DFT results

| Compound | Symmetry | Method | Result |
|---|---|---|---|
| YPd$_9$Ag$_2$ | P4/mmm | r2SCAN | interband part of Im ε(ω) at a photon energy of 0.5 eV 102; interband part of Im ε(ω) at a photon energy of 0.75 eV 63; interband part of Im ε(ω) at a photon energy of 1 eV 34; interband part of Im ε(ω) at a photon energy of 1.25 eV 28; interband part of Im ε(ω) at a photon energy of 1.5 eV 26; interband part of Im ε(ω) at a photon energy of 2 eV 16 |
| Ir3Si2 | P-3m1 | r2SCAN | interband part of Im ε(ω) at a photon energy of 0.5 eV 26; interband part of Im ε(ω) at a photon energy of 0.75 eV 18; interband part of Im ε(ω) at a photon energy of 1 eV 10; interband part of Im ε(ω) at a photon energy of 1.25 eV 7.8; interband part of Im ε(ω) at a photon energy of 1.5 eV 7.4; interband part of Im ε(ω) at a photon energy of 2 eV 14 |
| Ta$_4$CoAl | P4/mcc | r2SCAN | interband part of Im ε(ω) at a photon energy of 3 eV 16; interband part of Im ε(ω) at a photon energy of 5 eV 12 |
| Pt$_3$Zn$_3$Ga | R$\bar{3}$m | r2SCAN | interband part of Im ε(ω) at a photon energy of 0.5 eV 118; interband part of Im ε(ω) at a photon energy of 0.75 eV 98; interband part of Im ε(ω) at a photon energy of 1 eV 41; interband part of Im ε(ω) at a photon energy of 1.25 eV 21; interband part of Im ε(ω) at a photon energy of 1.5 eV 17; interband part of Im ε(ω) at a photon energy of 2 eV 11 |
| Ti$_5$ZnAl$_2$ | I4/mmm | r2SCAN | interband part of Im ε(ω) at a photon energy of 3 eV 15; interband part of Im ε(ω) at a photon energy of 5 eV 7.0 |
| CoNi$_4$Cu | P4/mmm | r2SCAN | interband part of Im ε(ω) at a photon energy of 0.5 eV 68; interband part of Im ε(ω) at a photon energy of 0.75 eV 45; interband part of Im ε(ω) at a photon energy of 1 eV 37; interband part of Im ε(ω) at a photon energy of 1.25 eV 30; interband part of Im ε(ω) at a photon energy of 1.5 eV 26; interband part of Im ε(ω) at a photon energy of 2 eV 20 |
| MnAu$_7$ | I4/mmm | r2SCAN | interband part of Im ε(ω) at a photon energy of 3 eV 9.2; interband part of Im ε(ω) at a photon energy of 5 eV 5.2 |
| Ca$_2$ZnAl$_2$ | Immm | r2SCAN | interband part of Im ε(ω) at a photon energy of 3 eV 7.7; interband part of Im ε(ω) at a photon energy of 5 eV 5.1 |